Compound, Space group, System, Method, Remark, Result, experiment
scandium indium aluminum oxide (ScInAl2O6), No. 33, -, DFT-r2SCAN, -, ε_elec from r2SCAN 3.60, -
Sc3CNCl2, R3m, -, r²SCAN+rVV10, -, atomic volume 15.9 Å3/atom, -
Ba3SiTe5, No. 130, interstitial hydrogen atom, "r²SCAN, against HSE06's band edges", -, "donor energy level below the bottom of the conduction band 0.67 eV; acceptor ionisation energy (E_A − E_V) 0.78 eV; min(E_T − E_V, E_C − E_T) for the deepest defect level 0.67 eV; formation energy of interstitial H⁺ with the Fermi level at the valence band maximum 0.47 eV", -
lutetium copper oxide (Lu2Cu2O5), No. 33, (110) slab, r²SCAN+U+rVV10, -, ionization potential (IP) 4.72 eV, -
EuZn7Ni8(CN)32, No. 121, -, HSEsol, the magnetic order is undecided, maximum local moment m_max 6.71 Bohr magnetons; saturation magnetization 0.06 T, -
bismuth aluminum oxide (Bi2Al4O9), No. 55, "(001) slab, slab: large", the study of adsorption in HSE06 (starting from r²SCAN's structures), -, HSE06 adsorption energy of OH 2.12 eV, -
MgSi2B12, No. 74, -, DFT-r2SCAN, -, ρ 2.49 g/cm³; energy relative to the most stable decomposition products 73 meV per atom; atomisation energy per atom 5.75 eV atom⁻¹, -
lithium gold oxide (LiAuO2), No. 131, (103) slab, DFT-r2SCAN, may be polar, surface energy γ 1.38 J m-2, -
yttrium orthoaluminate, No. 185, -, DFT-r2SCAN, -, ρ 4.66 g/cm³; energy relative to the most stable decomposition products 95 meV per atom, "YAlO3 (perovskite, Pnma): density 5.35 g/cm³ (from unit-cell volume)"
intermetallic TiV4MnRu2, No. 123, (112) slab, DFT-r2SCAN, -, work function φ 4.18 eV, -
Zn2AlPN4, No. 31, -, DFT-HSE06, -, atomic volume 10.4 Å3/atom, -
intermetallic YCu6Ga6, No. 71, -, DFT-r2SCAN, -, ρ 7.93 g/cm³; energy relative to the most stable decomposition products -23 meV per atom; atomisation energy per atom 3.73 eV atom⁻¹; total DOS at the Fermi energy 0.22 per eV per atom, -
manganese chromium nitride (MnCr2N3), No. 182, -, DFT-r2SCAN, -, heat of formation -0.70 eV atom⁻¹, -
Na2Sr3LaCuZn4GeSi4, R3m, (0001) surface, r²SCAN+rVV10, -, surface energy γ 0.24 J m-2, -
Cs3Al11O18, P-3m1, -, r²SCAN+rVV10, -, weighted surface energy of the Wulff shape 0.43 J m-2; area fraction of the dominant facet family in the Wulff shape 78 %; Wulff shape flatness 7.49; equilibrium crystal shape (ECS) elongation 1; degree of sphericity of the equilibrium crystal habit 0.51, -
CsRbSn2P2, P3m1, -, DFT-r2SCAN, -, bulk elastic modulus 30 GPa, -